Calculated properties

| formula | space group | method | result | observed |
|---|---|---|---|---|
| Sc₂SbSe | #59 | PBEsol with spin–orbit coupling | Drude plasma energy 3.3 eV; root mean square electron velocity on the Fermi surface 0.43 ×10⁶ m/s; logarithmic average phonon frequency ω_log 20 meV; ħω̄_2 22 meV; electron-phonon coupling constant λ times mean square phonon energy 110 meV²; phonon energy ħω where cumulative λ(ω) reaches λ/2 24 meV | - |
| CrB-type calcium monosilicide | - | DFT-r2SCAN | Drude plasma energy 2.7 eV; root mean square electron velocity on the Fermi surface 0.44 ×10⁶ m/s; logarithmic average phonon frequency ω_log 24 meV; ħω̄_2 27 meV; electron-phonon coupling constant λ times mean square phonon energy 180 meV²; phonon energy ħω where cumulative λ(ω) reaches λ/2 25 meV | - |
| Ti₃O₂ | #167 | DFT-r2SCAN | plasma frequency along the a axis 1.7 eV; c-axis plasma frequency 2.0 eV | - |
| Zr₃Rh₂PdZn₃ | #189 | DFT-r2SCAN | Drude plasma energy 3.5 eV; root mean square electron velocity on the Fermi surface 0.34 ×10⁶ m/s; logarithmic average phonon frequency ω_log 12 meV; ħω̄_2 15 meV; electron-phonon coupling constant λ times mean square phonon energy 160 meV²; phonon energy ħω where cumulative λ(ω) reaches λ/2 14 meV | - |
| YGaI | #164 | PBEsol with spin–orbit coupling | Drude plasma energy 1.7 eV; root mean square electron velocity on the Fermi surface 0.32 ×10⁶ m/s; spin-summed Fermi-level DOS 0.29 per eV per atom; electron-phonon interaction constant λ_el-ph 0.18; transport electron-phonon coupling constant 0.18; phonon energy ħω where cumulative λ_tr(ω) reaches λ_tr/2 16 meV | - |
| Zr₂Cu | #139 | DFT-r2SCAN | plasma frequency along the a axis 4.0 eV; c-axis plasma frequency 3.4 eV | - |
| CoPd₈ | #139 | DFT-PBEsol | ω_p for majority-spin electrons 4.7 eV; Fermi-level DOS of majority-spin electrons 0.32 per eV per atom; EPC constant λ (majority spin) 0.12; spin-resolved λ_tr for the majority channel 0.12; plasma frequency of the minority-spin carriers 3.1 eV; N(E_F) for minority spin 1.24 per eV per atom | - |
| NiGe₂ (nickel digermanide) | #64 | DFT-r2SCAN | plasma frequency along the a axis 3.9 eV; plasma energy ħω_p in the b direction 5.9 eV; c-axis plasma frequency 6.0 eV | - |
| Mg (magnesium) | #229 | DFT-r2SCAN | Drude plasma energy 8.3 eV; root mean square electron velocity on the Fermi surface 1.23 ×10⁶ m/s; spin-summed Fermi-level DOS 0.39 per eV per atom; electron-phonon interaction constant λ_el-ph 0.43; transport electron-phonon coupling constant 0.41; phonon energy ħω where cumulative λ_tr(ω) reaches λ_tr/2 7.7 meV | Mg (P63/mmc): electron–phonon coupling constant 0.28 (point-contact (transport-like) lambda, free-electron model, point-contact spectroscopy) |
| LaNi2Ga5 | Immm | DFT-r2SCAN | plasma frequency along the a axis 5.4 eV; plasma energy ħω_p in the b direction 4.3 eV; c-axis plasma frequency 5.2 eV | - |
| ScMnSi | #189 | DFT-PBEsol | ħω_p for each spin channel 1.3 eV; Fermi-level DOS for each spin direction 0.37 per eV per atom; λ_e-ph (spin-up and spin-down carriers, each) 0.43; λ_tr (each spin) 0.44 | - |
| FeNi₃ | #59 | DFT-PBEsol | ω_p for majority-spin electrons 4.9 eV; Fermi-level DOS of majority-spin electrons 0.16 per eV per atom; EPC constant λ (majority spin) 0.068; spin-resolved λ_tr for the majority channel 0.067; plasma frequency of the minority-spin carriers 1.8 eV; N(E_F) for minority spin 0.78 per eV per atom | - |